DFT results

Tl3FeS4 (C2) / r2SCANh / energy gap at the r²SCANh level 1.72 eV / Eg,dir − Eg (r2SCANh) 0.07 eV
Zn3FeSe4 (Pmm2) / r2SCANh / energy gap at the r²SCANh level 2.05 eV / Eg,dir − Eg (r2SCANh) 0.08 eV